{"compound": "nickel monoaluminide (NiAl)", "system": "slab cut parallel to the (110) plane, around 8 Å in thickness", "method": "PW91", "mean density of states in a window of roughly ±0.2 eV centred on EF [states/eV per atom]": 0.523}
{"compound": "Mo4S3Te5", "space_group": "Pm", "system": "isolated sheet, 1-layer", "method": "DFT (LDA)", "mean density of states in a window of roughly ±0.2 eV centred on EF [states/eV per atom]": 0.348}
{"compound": "CuGaAl(110)", "space_group": "F-43m", "system": "6.1 Å thick", "method": "PBE+D4", "remark": "doubtful", "mean density of states in a window of roughly ±0.2 eV centred on EF [states/eV per atom]": 0.385}
{"compound": "NiCu4(001)", "space_group": "C2/m", "system": "10.9 Å thick", "method": "DFT-PBE", "mean density of states in a window of roughly ±0.2 eV centred on EF [states/eV per atom]": 0.498}
{"compound": "MgLuYAl", "space_group": "F-43m", "method": "DFT-PBEsol", "mean density of states in a window of roughly ±0.2 eV centred on EF [states/eV per atom]": 0.577, "average electron speed at the Fermi level [10⁵ m/s]": 3.744, "shear modulus (VRH average) [GPa]": 37.92, "VRH-averaged elastic modulus E [GPa]": 94.08, "C11 [GPa]": 82.48, "C12 [GPa]": 49.41}
{"compound": "Pt2SSe2Te", "space_group": "P3m1", "system": "sheet, 2 layers", "method": "PW91", "mean density of states in a window of roughly ±0.2 eV centred on EF [states/eV per atom]": 0.252}
{"compound": "Mn3Sn(0001)", "space_group": "P63/mmc", "system": "6.4 Å thick", "method": "DFT-PBEsol", "mean density of states in a window of roughly ±0.2 eV centred on EF [states/eV per atom]": 1.312, "spin polarisation of the electronic states near the Fermi level [%]": -4.41, "maximum atom-resolved spin moment [μB]": 2.353}
{"compound": "TiSSe", "space_group": "P63mc", "system": "sheet, 3 layers", "method": "PBE+D3(BJ)", "mean density of states in a window of roughly ±0.2 eV centred on EF [states/eV per atom]": 0.252}
{"compound": "Ta3VSe8", "space_group": "C2/m", "system": "isolated sheet, 1-layer", "method": "PBE+D3(BJ)", "mean density of states in a window of roughly ±0.2 eV centred on EF [states/eV per atom]": 0.409, "spin polarisation of the electronic states near the Fermi level [%]": -16.57, "maximum atom-resolved spin moment [μB]": 0.665}
{"compound": "aluminum (Al)", "system": "(111) facet, 13.8 Å thick", "method": "DFT-r2SCAN", "mean density of states in a window of roughly ±0.2 eV centred on EF [states/eV per atom]": 0.417}
{"compound": "NaCr2S4(110)", "space_group": "P2/m", "system": "14.9 Å thick", "method": "DFT-PBE", "mean density of states in a window of roughly ±0.2 eV centred on EF [states/eV per atom]": 0.457, "spin polarisation of the electronic states near the Fermi level [%]": 99.99, "maximum atom-resolved spin moment [μB]": 2.566}
{"compound": "IrNiSi2(110)", "space_group": "Pmm2", "system": "6.7 Å thick", "method": "DFT-PBE", "mean density of states in a window of roughly ±0.2 eV centred on EF [states/eV per atom]": 0.403}
{"compound": "NbSiAs(100)", "space_group": "P4/nmm", "system": "10.5 Å thick", "method": "DFT-PBE", "mean density of states in a window of roughly ±0.2 eV centred on EF [states/eV per atom]": 0.425}
{"compound": "1T-chromium ditelluride", "space_group": "P-3m1", "system": "isolated sheet, 2-layer", "method": "vdW-DF-C09", "mean density of states in a window of roughly ±0.2 eV centred on EF [states/eV per atom]": 0.601, "spin polarisation of the electronic states near the Fermi level [%]": 49.19, "maximum atom-resolved spin moment [μB]": 2.698}
{"compound": "YPtZn(110)", "space_group": "I4mm", "system": "5.0 Å thick", "method": "revPBE", "mean density of states in a window of roughly ±0.2 eV centred on EF [states/eV per atom]": 0.703}
{"compound": "MnP-type palladium monosilicide(100)", "system": "11.1 Å thick", "method": "rev-vdW-DF2", "mean density of states in a window of roughly ±0.2 eV centred on EF [states/eV per atom]": 0.373}